Simulation summary

r2SCAN run on orthorhombic Fr₄RbBr₅ (space group Immm) finished: volume = 50 Å³/atom
r2SCAN run on tetragonal KRb₄AuO₂Te (space group P4/mmm) finished: volume = 33 Å³/atom
LDA run on trigonal Mg₂Ga₂S₅ (space group P3̄m1) finished: volume = 19 Å³/atom
SCAN+rVV10 run on monoclinic ordered KAl₀.₅Ga₀.₅Se₂ (space group C2) finished: volume = 29 Å³/atom